Computed values

Calculations on InGeNbO6 (P42nm) with r2SCAN meta-GGA yield a 4p orbital population per Ge atom (occupied states) of 0.9, an occupied Ge 4p band centre relative to the VBM of -4.91 eV, a 4d orbital population per Nb atom (occupied states) of 2.5, an occupied Nb 4d band centre relative to the VBM of -4.04 eV, a 2p orbital population per O atom (occupied states) of 4.9 and an occupied O 2p band centre relative to the VBM of -2.75 eV.
Calculations on BaSr2In2O6 (I4mm) with r2SCAN meta-GGA yield a 5p orbital population per Ba atom (occupied states) of 5.9, an occupied Ba 5p band centre relative to the VBM of -11.03 eV, a 5s orbital population per In atom (occupied states) of 0.6, an occupied In 5s band centre relative to the VBM of -5.12 eV, a 5p orbital population per In atom (occupied states) of 0.8 and an occupied In 5p band centre relative to the VBM of -2.95 eV.
Calculations on LaPdSnGe (Cmcm) with r2SCAN meta-GGA yield a 4p orbital population per Ge atom (occupied states) of 2.7 and an occupied Ge 4p band center relative to the Fermi level of -3.11 eV.
Calculations on Zr2Ag3In3 (Pmmm) with r2SCAN meta-GGA yield a 5p orbital population per In atom (occupied states) of 2.3 and an occupied In 5p band center relative to the Fermi level of -2.73 eV.
Calculations on Ag2CuPt2O6 (C2/m) with r2SCAN+U yield a 4d orbital population per Ag atom (occupied states) of 9.7, an occupied Ag 4d band centre relative to the VBM of -3.07 eV, a 3d orbital population per Cu atom (occupied states) of 9.2, an occupied Cu 3d band centre relative to the VBM of -3.76 eV, a 5d orbital population per Pt atom (occupied states) of 7.6 and an occupied Pt 5d band centre relative to the VBM of -3.91 eV.
Calculations on zircon-type holmium arsenate with r2SCAN meta-GGA yield a 2p orbital population per O atom (occupied states) of 4.9 and an occupied O 2p band centre relative to the VBM of -2.00 eV.
Calculations on MgCuZn4 (Pmma) with r2SCAN meta-GGA yield a 3d orbital population per Cu atom (occupied states) of 9.8, an occupied Cu 3d band center relative to the Fermi level of -3.48 eV, a 3d orbital population per Zn atom (occupied states) of 10 and an occupied Zn 3d band center relative to the Fermi level of -7.72 eV.
Calculations on C18H14ClNO3 (P21) with r2SCAN+rVV10 yield a 2p orbital population per N atom (occupied states) of 3.2, an occupied N 2p band centre relative to the VBM of -5.53 eV, a 3p orbital population per Cl atom (occupied states) of 5.0 and an occupied Cl 3p band centre relative to the VBM of -3.23 eV.